With HSE06, we obtain for the scandium aluminum nitride Sc2AlN3 (#139) a computed widest band gap in the vicinity of the Fermi level of 1.342 eV and a computed HOMO-LUMO gap of 1.342 eV.

In the lab, undoped BaTiO3 (tetragonal perovskite) shows a band gap of 3.2 eV (approximate value). With revPBE, we obtain for a neutral O vacancy (next to 1 Ti) in orthorhombic perovskite BaTiO3 (supercell of 30 atoms) (remark: doubtful: the moment doesn't fit the electron count, so bands are partly filled on this k-mesh) a computed widest band gap in the vicinity of the Fermi level of 2.046 eV and a computed HOMO-LUMO gap of 0.000 eV.